Within PBEsol ΔSCF on HSE06 geometries, an O atom (bonded to 1 Si at 1.64 Å and 2 Hf at 2.23 to 2.28 Å; 0.7 Å into the amorphous HfO2 from the SiO2/HfO2 interface nearest the channel's lower face) in a stack of HfO2/SiO2 on Si(001) (model 2) (remark: atoms' shifts narrowly missed their lab check; one small model of the interface; includes this model's interface dipole) is found to have a shift in oxygen 1s binding energy from the average for atoms inside the amorphous SiO2 layer atop the channel of -1.27 eV, an initial-state contribution to the O 1s core-level shift relative to the mean line position inside the amorphous SiO2 on the upper face of the channel of -0.62 eV and a final-state (FS) part of the oxygen 1s photoemission shift, measured from the average line inside the amorphous SiO2 atop the channel of -0.65 eV.
An O atom (bonded to 3 Ga; 3.94 Å from the defect) at an O vacancy (charge +2; the missing O was bonded to 3 In and 1 Ga; nearest metals In at 2.2 Å, Ga at 2.2 Å, In at 2.4 Å, In at 2.9 Å and Zn at 3.5 Å) in amorphous InGaZnO4 was studied in r2SCAN (remark: not checked against measurements; a learned potential made the glass; without the cell's charged background, about 0.2 eV higher per unit of positive charge; with the core hole its sign may differ), where its initial-state chemical shift of the O 1s binding energy from its mean in the defect-free film equals 0.89 eV and its initial-state oxygen 1s core-electron binding energy minus that of the same atom without the defect equals 0.15 eV.
Cl-doped 2H-WS2 (P63/mmc) with 1% of S sites substituted (3.7×10²⁰ cm⁻³) (bulk layered crystal, periodic array of neutral dopants, at the undoped r2SCAN+rVV10 lattice, no spin-orbit coupling) was studied in r²SCAN on r²SCAN+rVV10 geometries (remark: not checked against measurements; its carriers are neither clearly free nor bound), where its energy of the conduction valley at 0.25 of the way from K to H relative to the band edge (undoped host) equals 0.169 eV.
Within ωB97X-D3(BJ), gaseous Mn(OH)2 (name: dihydroxomanganese) is found to have a ZPE of 0.657 eV, a lowest harmonic vibrational wavenumber of 113 1/cm and a highest harmonic frequency ω_max of 3976 1/cm.
The reaction AsH3 → AsH2* + H* on buckled-dimer p(2×2) phase of the clean Si0.5Ge0.5 (100) face (1.22 nm² cell) was studied in HSE06-D3(BJ)//r²SCAN+rVV10 (remark: not checked against measurements; one random arrangement of the alloy), where its reaction energy from the separated reactants to the adsorbed products equals -1.87 eV.
the elementary step CH3C* + * → CH2C* + H* on Ir(111) was studied in rev-vdW-DF2, where its length of the breaking C-H bond in the transition state equals 1.57 Å, its ν_imag of the transition state (magnitude, slab frozen) equals 736 1/cm, its net charge on the adsorbate at the saddle point (Bader partitioning) equals -0.22 e and its ΔZPE‡ (forward) equals -0.13 eV.
The Ru_Zr defect in monoclinic zirconia (#14) (net spin 2 μB at charge 0 and 1 μB at charge -1) was studied in HSE06 + one-dimensional multiphonon theory (remark: such values missed their lab check badly, and real capture can be far faster), where its electron trapping cross-section at 300 K, direct multiphonon mechanism, trap charge 0 before capture equals 3.5e-21 cm², its electron trapping cross-section at 150 K, direct multiphonon mechanism, trap charge 0 before capture equals 1.2e-21 cm², its electron trapping cross-section at 450 K, direct multiphonon mechanism, trap charge 0 before capture equals 1.8e-20 cm², its electron capture coefficient C_n at 300 K by direct multiphonon capture, initial charge state 0 equals 2.3e-14 cm³/s and its local Arrhenius activation energy of the electron-capture cross-section σ_n at about 300 K, trap charge 0 before capture equals 0.08 eV.
Within rev-vdW-DF2, the band of the O-H stretch of hydrogen-bonded OH bonded to Si (the higher in wavenumber of 2 such; one mode per cell) at the reacting site after the step O-H* + SiH3(NiPr2) → O-SiH3* + HNiPr2 on amorphous SiO2 with 4.1 OH per nm² (1.5 nm² cell) (remark: such values missed their lab check in r2SCAN+rVV10; one small patch, and a learned potential made the glass; the product may have lower forms) is found to have a harmonic frequency ω of 3429 1/cm.
the reaction cymene* → cyclo[C(CH(CH2)(CH3))CHCHC(CH3)CHCH]* + H* on Ru(10-15) (cymene: p-cymene) was studied in RPBE//rev-vdW-DF2 (remark: not checked against measurements), where its ΔE of reaction with adsorbates at infinite separation equals -0.42 eV.
Within transition-state theory on rev-vdW-DF2//r²SCAN+rVV10, the reaction MoCl5 → MoCl4* + Cl* at a full inhibitor layer of ethanol (bound by EtOH + OH* → C2H5O* + H2O; 5.9 per nm²), less one molecule per cell, on OH-terminated amorphous HfO2 (6.7 OH nm⁻²) (1.19 nm² cell, gas at 10 Pa) (remark: not checked against measurements; in the adsorbed product the ligand only bridges to the surface; its electronic state is in doubt; one patch of a glass that a learned potential made; other bonds change too; the product can fall back, so it assumes a further step that takes 1 s; with estimated vibrations) is found to have a log10 of the net rate per site in s⁻¹ at 250 °C, for this reaction in the absence of competing ones of -14.6, a log10 of the net rate per site in s⁻¹ at 400 °C, for this reaction in the absence of competing ones of -12.1 and a log10 of the net rate per site in s⁻¹ at 550 °C, for this reaction in the absence of competing ones of -12.2.
Na_i in amorphous LaAlO3 (charge +1, Fermi level at mid-gap, mean over cells' lowest sites) was studied in r2SCAN (remark: not checked against measurements; a learned potential made the glass), where its formation energy with μ_Na = E(bulk Na) equals -1.03 eV and its solution energy relative to a free Na atom equals -2.11 eV.
Within r²SCAN+rVV10, the reaction 1/2 Cl2(g) → Cl(surface) on Cl-covered Cu(111) at a coverage of 1.5 Cl atoms/nm², starting from the clean surface (0.66 nm² cell) (remark: this method missed its lab check) is found to have a mean ΔE_rxn from zero up to this coverage of -2.30 eV.